Calculated properties

According to CCSD(T)//ωB97X-D3(BJ), gas-phase negative ion formation via e⁻ + SnHCl3 → SnCl3 + H⁻ (remark: not checked against measurements) has a thermochemical threshold energy at 0 K of 2.27 eV.

According to CCSD(T)//ωB97X-D3(BJ), the gas-phase dissociative ionization e⁻ + AlMe(NHtBu) → AlMe + NHtBu⁺ (rearranged) + 2 e⁻ (remark: not checked against measurements) has a thermochemical threshold energy at 0 K of 7.74 eV.

At the B2GP-PLYP-D3(BJ)//ωB97X-D3(BJ) level, the gas-phase dissociative electron attachment e⁻ + CuCl(NMe3) → Cu(NMe3)⁻ (as loosely held pieces) + Cl (remark: not checked against measurements) shows a thermochemical threshold energy at 0 K of 4.46 eV.

According to r²SCAN-D4//ωB97X-D3(BJ), the reaction Ru(O2CH)3(g) + e⁻ → Ru(O2CH)2⁺(g) + O2CH(g) + 2e⁻ (remark: not checked against measurements) has a thermochemical threshold energy at 0 K of 11.71 eV.

At the ωB97M-V//ωB97X-D3(BJ) level, the F⁻ + TaF(OH)⁺ ion-pair channel of gas-phase TaF2(OH) under electron impact (remark: not checked against measurements) shows a thermochemical threshold energy at 0 K of 10.71 eV.

At the PBE0-D3(BJ)//ωB97X-D3(BJ) level, the reaction GeCl3(OH)(g) + e⁻ → GeCl2(OH)⁺(g) + Cl(g) + 2e⁻ (remark: not checked against measurements) shows a thermochemical threshold energy at 0 K of 12.09 eV.

At the ωB97M-V//ωB97X-D3(BJ) level, the gas-phase ion-pair formation e⁻ + CH3CHFCH3 → CH3CFCH3⁺ + H⁻ + e⁻ (parent molecule: 2-fluoropropane) (remark: not checked against measurements) shows a thermochemical threshold energy at 0 K of 10.33 eV.

According to CCSD(T)//ωB97X-D3(BJ), the Br⁻ + TaBr4⁺ ion-pair channel of gas-phase TaBr5 under electron impact (remark: not checked against measurements) has a thermochemical threshold energy at 0 K of 6.40 eV.